Calculated properties

At the r2SCAN meta-GGA level, tetragonal V₅Cr₄Ni (P4/mmm) shows a stiffness matrix element C11 of 271 GPa, a stiffness matrix element C12 of 77.9 GPa, a stiffness matrix element C13 of 80.7 GPa, a stiffness matrix element C33 of 281 GPa, a stiffness matrix element C44 of 46.9 GPa and a stiffness matrix element C66 of 55.9 GPa.
According to r2SCAN+U, triclinic HgMnO₃ (P-1) has an electric field gradient V_zz at Mn of -1.30 ×10²¹ V/m², a manganese electric field gradient (EFG) asymmetry parameter of 0.95, a modulus of the manganese nuclear quadrupole coupling e²Qq/h of 10.4 MHz and a highest Mn NQR frequency of 2.77 MHz.
According to r2SCAN meta-GGA, hexagonal Zr₃Rh₂PtAl₃ (P-62m) has a Zr 4d PDOS per atom integrated over occupied states of 2.9, a barycentre of the filled part of the Zr 4d band referenced to the Fermi energy of -2.49 eV, a Rh 4d PDOS per atom integrated over occupied states of 8.3, a barycentre of the filled part of the Rh 4d band referenced to the Fermi energy of -3.07 eV, a Pt 5d PDOS per atom integrated over occupied states of 9.0 and a barycentre of the filled part of the Pt 5d band referenced to the Fermi energy of -4.41 eV.
According to r2SCAN+U, rhombohedral SrCo₂(AsO₄)₂ (R-3) has a m_e* (DOS) of 0.25 m_0, a conduction-band effective DOS at room temperature of 3.2e+18 cm⁻³, an E(next same-spin CB) − E(lowest CB) of 2.02 eV, an energy offset to the CBM of the other spin channel of 0.19 eV, a m_h of 16 m_0 and a m*_DOS,h of 16 m_0.
At the r2SCAN meta-GGA level, cubic Mn₃SnC (Pm-3m) shows an enthalpy of formation of -0.09 eV atom⁻¹.
According to r2SCAN+rVV10, trigonal Cs₃U₂NpSe₉ (P-3m1) has a net magnetic moment μ of 0.28 μB/atom.
According to r2SCAN meta-GGA, rhombohedral Sr₃CaAu₆Sn₄ (R-3m) has a 450 nm reflectance of 58 %, a 550 nm reflectance of 58 %, a 633 nm reflectance of 56 % and a 650 nm reflectance of 55 %.
At the r2SCAN meta-GGA level, tetragonal MgRh₄In₃ (I4/mmm) (remark: metallic, and in good metals electrons carry most of the heat) shows a Pugh ratio (K/G) of 2.00, a longitudinal speed of sound of 5.17 km s⁻¹, a transverse sound velocity of 2.83 km s⁻¹, an average acoustic velocity of 3.16 km s⁻¹, a characteristic Debye temperature Θ of 373 K and a κ_L,min of 0.95 W/mK.
At the HSE06 hybrid DFT level, rhombohedral LaIClF (R3m) shows a theoretical band gap E_g of 4.12 eV.
At the r2SCAN+U level, orthorhombic MoPO₄ (Cmcm) shows an enthalpy of formation of -2.34 eV atom⁻¹.
According to r2SCAN meta-GGA, BaNpO4(OH)·H2O (P-1) has an electric field gradient V_zz at Ba of 10.3 ×10²¹ V/m², a barium electric field gradient (EFG) asymmetry parameter of 0.58, a modulus of the barium nuclear quadrupole coupling e²Qq/h of 58.7 MHz and a highest Ba NQR frequency of 30.9 MHz.
At the r2SCAN+rVV10 level, monoclinic Rb₃Ba₂PaS₆ (C2/m) shows a splitting of the top two valence bands of 0.08 eV.
According to r2SCAN+U shifted to the HSE06 gap, InMoO4 (C2/c) has a theoretical absorption edge offset above E_g of 0.39 eV, a direct absorption edge (α = 10 μm⁻¹) of 3.39 eV, an optical absorption coefficient for vertical transitions at a wavelength of 589 nm of 0.54 per μm and a limiting efficiency of a 0.5-micrometre-thick solar cell based on the direct absorption spectrum of 16.3 %.
According to r2SCAN meta-GGA, orthorhombic Cd(OH)F (P2₁2₁2₁) has an electric field gradient V_zz at Cd of -9.58 ×10²¹ V/m², a cadmium electric field gradient (EFG) asymmetry parameter of 0.88, an electric field gradient V_zz at O of 8.12 ×10²¹ V/m², an oxygen electric field gradient (EFG) asymmetry parameter of 0.15, a modulus of the oxygen nuclear quadrupole coupling e²Qq/h of 5.02 MHz and a highest O NQR frequency of 1.50 MHz.
According to r2SCAN meta-GGA, hexagonal WMoRh₆ (P-6m2) has a CIELAB lightness L* of 85, a CIE a* of 0.00, a b* coordinate in CIELAB colour space of -3 and a CIE 1976 a,b chroma of 3.
According to r2SCAN+rVV10 shifted to the HSE06 gap, monoclinic BiScBr₆ (C2) has a refractive index in the long-wavelength limit of 2.11, an ε_∞ of 4.45, a refractive index at 589 nm of 2.20, a birefringence in the long-wavelength limit of 0.084, a birefringence at 589 nm of 0.103 and a ν_d of 16.
According to r2SCAN meta-GGA, SrMg2Ag2Ga2 (R-3m) has an enthalpy of formation of -0.28 eV atom⁻¹.
At the r2SCAN+rVV10 level, orthorhombic CH₂O₂·HF (Pnma) shows a m_e* (DOS) of 9.4 m_0, a conduction-band effective DOS at room temperature of 7.3e+20 cm⁻³, a ΔE to next CB of 0.00 eV, a m_h of 3.8 m_0, a m*_DOS,h of 9.3 m_0 and a hole effective density of states (Nv) at room temperature of 7.1e+20 cm⁻³.
At the r2SCAN meta-GGA level, trigonal Sr₂MgZn₆ (P-3m1) shows an enthalpy of formation of -0.16 eV atom⁻¹.
At the r2SCAN meta-GGA level, hexagonal Sc₂Ir₃Ga (P6₃/mmc) shows a NN Ir–Ga separation of 2.52 Å and a NN Sc–Ir separation of 2.85 Å.
At the r2SCAN meta-GGA level, orthorhombic Hf₄NiN₂ (Cmcm) shows a V/N of 14.4 Å^3/atom.
According to r2SCAN+rVV10, As2P (C2/m) has a V/N of 25.7 Å^3/atom.
According to r2SCAN+U, triclinic Zn₂Mn₉O₁₃ (P-1) has a stiffness matrix element C24 of -3.1 GPa, a stiffness matrix element C25 of 1.4 GPa, a stiffness matrix element C26 of -47.2 GPa, a stiffness matrix element C34 of -0.7 GPa, a stiffness matrix element C35 of 3.8 GPa and a stiffness matrix element C36 of -35.9 GPa.
According to r2SCAN meta-GGA, AgGaSeS (I212121) has a Bader partial charge averaged over Ag sites of 0.40 e, a Bader partial charge averaged over Ga sites of 1.21 e, a Bader partial charge averaged over Se sites of -0.73 e and a Bader partial charge averaged over S sites of -0.88 e.
According to r2SCAN meta-GGA, orthorhombic Ca₂CoRhN₂ (Pmmm) has a shear modulus G of 54.9 GPa, an elastic modulus (E) of 141 GPa, a ν of 0.29, a crystal density of 4.81 g cm⁻³, an incompressibility K of 99.0 GPa and a universal anisotropy index (5G_V/G_R + K_V/K_R − 6) of 1.9.
According to r2SCAN+rVV10, orthorhombic Mg₂CdTeSe₂ (Cmc2₁) has a Cd 4d PDOS per atom integrated over occupied states of 10, a mean energy of the filled cadmium 4d states measured from the valence band edge of -7.63 eV, a Te 5s PDOS per atom integrated over occupied states of 1.9, a mean energy of the filled tellurium 5s states measured from the valence band edge of -10.03 eV, a Te 5p PDOS per atom integrated over occupied states of 5.2 and a mean energy of the filled tellurium 5p states measured from the valence band edge of -1.23 eV.
At the r2SCAN meta-GGA level, hexagonal ErMg₂ (P6₃/mmc) shows a maximum ρλ over the transport axes of 17.5 ×10⁻¹⁶ Ω m².
According to r2SCAN meta-GGA, Fr2KCmF6 (I4/m) has an enthalpy of formation of -3.44 eV atom⁻¹.
At the r2SCAN meta-GGA level, tetragonal PrRh₄B₄ (P4₂/nmc) shows a bulk elastic modulus of 235 GPa.
At the r2SCAN+rVV10 level, monoclinic La₄PdPtI₂ (P2/m) shows a Pt 5d PDOS per atom integrated over occupied states of 8.7, a barycentre of the filled part of the Pt 5d band referenced to the Fermi energy of -4.08 eV, an I 5p PDOS per atom integrated over occupied states of 5.3 and a barycentre of the filled part of the I 5p band referenced to the Fermi energy of -5.25 eV.
At the r2SCAN meta-GGA level, monoclinic Y₃Rh₂Sn₄ (C2/m) shows an average Bader volume of Y of 17.0 Å3, an average Bader volume of Rh of 22.2 Å3 and an average Bader volume of Sn of 29.0 Å3.
At the r2SCAN meta-GGA level, RhGa2Al6 (P-62m) shows a stiffness matrix element C11 of 189 GPa, a stiffness matrix element C12 of 54.5 GPa, a stiffness matrix element C13 of 65.4 GPa, a stiffness matrix element C33 of 103 GPa and a stiffness matrix element C44 of 41.3 GPa.